Computed values

When YSc$_2$AlN$_4$ in C2/m (biaxially strained by +1% in the (010) plane) is calculated with r2SCAN meta-GGA, the longest distance from Sc to its first shell of neighbours is 2.404 Å and the strain normal to the (010) plane is -0.465 %.

When Mn$_6$FeGaN$_2$ in Fm$\bar{3}$m is calculated with DFT (PBEsol), the formation energy is -0.32 eV/atom.